First-principles data

We ran r²SCAN on a dilute O solute in rock-salt TiN [Fm-3m] and found that its heat of solution of O on N's site is -4.61 eV, its heat of solution of O on N's site at saturation is 0.03 eV and its change of volume by one atom of O on N's site is 1.0 Å³. We ran r²SCAN on a dilute O impurity in Ta2TiMgN4 [P-3m1, #164] and found that its heat of solution of O on N's site is -5.04 eV, its heat of solution of O on N's site at saturation is 0.57 eV and its change of volume by one atom of O on N's site is -0.6 Å³. When a dilute O impurity in Hf2Lu3N4 [R-3m, #166] is calculated with r²SCAN, the heat of solution of O on N's site is -6.84 eV, the heat of solution of O on N's site at saturation is -0.19 eV and the change of volume by one atom of O on N's site is -1.4 Å³. When a dilute O impurity in Hf2Sc2N3 [R-3m, #166] is calculated with r²SCAN, the heat of solution of O on N's site is -6.79 eV, the heat of solution of O on N's site at saturation is -0.35 eV and the change of volume by one atom of O on N's site is -1.8 Å³.